Simulation summary

formula & space group & system & theory & surface energy [J m-2] \\
\hline
Mg2CdZnO4 & Cm & (010) surface, 5.1 Å film & MACE-MPA-0 (machine-learned potential) & 1.03 \\
AgNaClBr(11$\bar{2}$0) slab & R3m, #160 & 8.3 Å thick layer & GGA-PBE & 0.19 \\